Simulation summary

Task: estimate the RPBE//r2SCAN+rVV10 result for the reaction O-H* + Sn(OMe)4 → O-Sn(OMe)3* + MeOH (first ligand exchange) on hydroxylated α-Al<sub>2</sub>O<sub>3</sub>(0001) surface with 15.3 nm⁻² of bridging OH (computational cell spanning 1.37 nm^2) (remark: r2SCAN+rVV10 missed its lab check on barriers; the path ends above the lowest product, and the step's own rise may be far lower).
Answer: largest energy rise from any state to any later state along the reaction coordinate, including product desorption 0.33 eV

Task: estimate the rev-vdW-DF2//r2SCAN+rVV10 result for the etch step (*Si)Ge(OH)3 + H(g) → *Si• + GeH(OH)3(g) (H• breaking the last Ge-Si back bond, from the Ge side) on Si(111) with a single hydrogen atom chemisorbed on each first-layer silicon atom (lateral cell size: 1.15 nm²) (remark: r2SCAN+rVV10 missed its lab check on barriers; for an etchant aimed at that atom, though a free one may go elsewhere; no saddle was found; semilocal DFT tends to lower or remove radicals' barriers).
Answer: overall activation barrier including desorption (largest uphill energy difference from any state to a later one) 0.31 eV